Computed values

At the rMS-RPBEl level, Ta₃WSe₈ (R3̄m) shows a theoretical band gap of 0.00 eV.
At the PBEsol+DMFT level, TiPtSe₄ (P2/m) (cell parameters taken from TiPtS₄) shows a theoretical band gap of 0.00 eV.